Computed values

[HSE06 at r²SCAN's lattice] MgO (magnesium oxide) (Fm-3m), Al replacing Mg adjacent to B replacing Mg, charge state +1, Cs symmetry: mean B–O distance (defect B to 3 O neighbours) = 1.533 Å, mean Al–O distance (defect Al to 4 O neighbours) = 1.941 Å